DFT results

An O atom (bonded to 1 In, 1 Ga and 2 Zn; 2.80 Å from the defect) at an O vacancy (charge 0; the missing O was bonded to 1 In, 1 Ga and 2 Zn; nearest metals Zn at 1.7 Å, Ga at 1.8 Å, Zn at 2.3 Å, In at 2.4 Å and Zn at 2.9 Å) in amorphous InGaZnO4 (cooled at 3 K/ps) was studied in r²SCAN (remark: such values missed their lab check; a learned potential made the glass), where its ¹⁷O QCC (C_Q) equals -1.68 MHz and its EFG asymmetry parameter η equals 0.86.